Simulation summary

r2SCAN+rVV10 gives a single Re atom adsorbed on Au(100) (remark: the adatom is metastable, as it's lower once it enters or rearranges the surface) an energy change on exchange with a surface atom of -0.628 eV.